Calculated properties

r²SCAN+U shifted to the HSE06 gap run on CoPdF6 in R-3 finished: RI (long-wavelength limit) = 2.13, high-frequency dielectric constant = 4.54, index of refraction at 589 nm = 2.66, optical birefringence (λ → ∞) = 0.097, birefringence Δn at 589 nm = 0.286, direct-transition absorption onset at α = 1 × 10⁴ cm⁻¹ = 2.30 eV
r2SCAN run on Ga2Al5 in R-3m finished: ε_2^inter(0.5 eV) = 351, ε_2^inter(0.75 eV) = 104, ε_2^inter(1 eV) = 42, ε_2^inter(1.25 eV) = 21, ε_2^inter(1.5 eV) = 12, ε_2^inter(2 eV) = 5.1